Sr4SiI3Br in No. 12
functional: r2SCAN+rVV10
V/N: 39.1 Å³ per atom

Y3Mn5Fe in No. 74
functional: DFT-r2SCAN
D_calc: 5.63 g/cm^3
decomposition energy ΔEd (compound minus competing phases): 63 meV atom⁻¹
cohesive energy (E_coh): 3.70 eV atom⁻¹
total density of states (TDOS) at EF: 0.82 per eV per atom